Computed values

Q: What does PBE+D3(BJ) give for Ga4SeS3 [P3m1] (+1.5% biaxial strain in the (0001) plane)?
A: The wavenumber of the lowest-lying optical phonon at the Brillouin zone centre (negative if imaginary) is 20.35 1/cm.

Task: estimate the MACE-MPA-0 (machine-learned potential) result for TaSi [P6₃/mmc] (at 4.5 gigapascals).
Answer: wavenumber of the lowest-lying optical phonon at the Brillouin zone centre (negative if imaginary) -27.67 1/cm